[r2SCAN+rVV10] a-SiO2 with an OH site density of 4.1 sites/nm², reaction O-H* + MoCl5 → O-MoCl4* + HCl at a full inhibitor layer of trimethoxy(phenyl)silane (bound by SiPh(OMe)3 + H* → SiC8H11O2* + CH4O; 2.1 per nm²), less one molecule per cell,, surface cell area 1.45 nm² (remark: one patch of a glass that a learned potential made; the reference layer relaxed to a lower form; the slab has a lower form): Bader charge of the reacting O atom at the transition state = -1.33 e, Bader charge of the reacting H atom at the transition state = 0.50 e, Bader charge of the reacting Mo atom at the transition state = 2.19 e, Bader charge of the reacting Cl atom at the transition state = -0.48 e
[LC-ωPBE-D3(BJ)/SMD//B3LYP-D4] reaction of the H2F3⁻ anion with Si(OH)3–OSiH3 (model compound for SiO2) that cleaves the Si–O linkage in water, 3 additional explicit H₂O, etchant at 1 mol L⁻¹, associative reaction path (remark: this method missed its lab check): Gibbs energy barrier at 25 °C (largest rise from the reactants or any minimum reached first) = 55.8 kJ/mol, log10 of the Eyring rate per bond in s⁻¹ (25 °C, 1 mol/L of etchant) = 3.0